| compound | theory | remark | result |
|---|---|---|---|
| a-ZrO2 with a crystalline V3AlN4 metal gate, interfacial oxygen 4.5 nm⁻² | r2SCAN | a learned potential made the glass; this method failed its lab check | eWF 4.800 eV |
| crystalline CdMo on amorphous Al2O3 | r2SCAN | a learned potential made the glass; this method failed its lab check | eWF 3.696 eV |
| a-ZrO2 with a Cd metal gate | r2SCAN | a learned potential made the glass; this method failed a lab check: effective work function on HfO₂ | eWF 3.794 eV |
| a-SiO2 with an IrRh metal gate | r2SCAN | a learned potential made the glass | eWF 4.704 eV; metal work function after separation from the dielectric 4.844 eV; work per unit area to separate the interface without relaxation 0.594 J m-2 |
| a-HfO2 with a Sb3Ir metal gate | r2SCAN | a learned potential made the glass; this method failed a lab check: effective work function on HfO₂ | eWF 4.684 eV |
| a-ZrO2 with a Sb3Mo metal gate | r2SCAN | a learned potential made the glass; this method failed a lab check: effective work function on HfO₂ | eWF 4.641 eV |
| a-ZrO2 with a crystalline Zr3Hf metal gate, interfacial oxygen 7 nm⁻² | r2SCAN | a learned potential made the glass; this method failed its lab check | eWF 3.487 eV |
| Ti3Tc on amorphous ZrO2 | r2SCAN | a learned potential made the glass; this method failed a lab check: effective work function on HfO₂ | eWF 3.834 eV |